Simulation summary

According to transition-state theory on r²SCAN+rVV10, the etch step (*Si)(*SiH)2SiCl + HCl(g) → (*SiH)2SiCl2 + *SiH (HCl breaking the Si-Si back bond) on Si(110) with a monolayer of H (one on each outermost Si atom) (in-plane cell area of 1.25 nm²) (remark: this method missed its lab check on barriers) has a log10 of the rate of crossing the barrier in s⁻¹ (from the gas at 1 Torr, per free site, 25 °C) of -31.8, a log10 of the rate of crossing the barrier in s⁻¹ (from the gas at 1 Torr, per free site, 250 °C) of -16.6, a log10 of the rate of crossing the barrier in s⁻¹ (from the gas at 1 Torr, per free site, 600 °C) of -8.4, a log10 of the rate constant of crossing the barrier in s⁻¹ (from the adsorbed state, 25 °C) of -25.4 and a log10 of the rate constant of crossing the barrier in s⁻¹ (from the adsorbed state, 250 °C) of -9.2.